## MgIrB4 in Pbam
DFT (r2SCAN) results
volume: 9.5 Å³ per atom